Computed values

r2SCAN+rVV10 predicts that an O atom (in C10H14CuO4; bonded to C, and to Mo of the surface) of the adsorbed product of the step Cu(acac)2 → Cu(acac)* + acac* on Mo(110) (clean surface) (at a coverage of 0.89/nm²) (remark: the product may have lower forms) has a bond length O-C of 1.37 Å, a bond length O-Mo (to the surface) of 2.00 Å and a height above the adsorbate-free surface's top heavy atom of 2.1 Å.
r2SCAN+rVV10 predicts that an O atom (in C3H5O2; bonded to C) of reacted EtCOOH (split into C3H5O2 (on Si) and H (on O)) on SiO2 (amorphous, dried, strained and exposed Si, free OH: 1.4/nm²) (at a coverage of 0.69/nm²) (remark: one small patch, and a learned potential made the glass; the surface is metastable, as it has a lower form; other products may be lower) has a bond length O-C of 1.21 Å and a height above the adsorbate-free surface's top heavy atom of 0.3 Å.
r2SCAN+rVV10 gives an O atom (bonded to C and Si; accepting an H bond from O) of intact adsorbed Si(nPr)(OMe)3 on hydroxylated monoclinic HfO2 (-111) facet with 2.3 terminal OH and 2.3 μ-OH groups per nm² (at a coverage of 0.76/nm²) a bond length O-C of 1.42 Å, a bond length O-Si of 1.68 Å, a hydrogen-bond length from H to its acceptor (accepted from O) of 1.64 Å and a height above the adsorbate-free surface's top heavy atom of 1.8 Å.
r2SCAN+rVV10 predicts that an O atom (bonded to C and Ga) of gaseous isopropoxodimethylgallium (GaMe2(OiPr)) (isolated-molecule calculation) has a bond length O-C of 1.42 Å and a bond length O-Ga of 1.79 Å.